First-principles data

rigid-ion Morse (force field) predicts that Mg3Al2O6 [R3m] (+0.8% biaxial strain in the (0001) plane) has an E_strained − E_unstrained of 1.269 meV per atom and a ⟨σ∥⟩ (tension positive) of 2.403 GPa.

optB88-vdW predicts that hexagonal ZnSe (under biaxial strain of +2% in the (0001) plane) has an E_strained − E_unstrained of 7.053 meV per atom and a ⟨σ∥⟩ (tension positive) of 2.214 GPa.